Simulation summary

When the Zr_Ti defect in HfTi₂B₄ (Immm) (1 in 10) is calculated with PBEsol, the DOS near E_F (about ±0.4 eV) is 0.388 states/eV per atom.

When the Hf_V defect (site 3 of 5) in V₁₁Ru (C2/m) (1 in 22) is calculated with PBEsol, the substitution energy E_sub is 1.0 eV.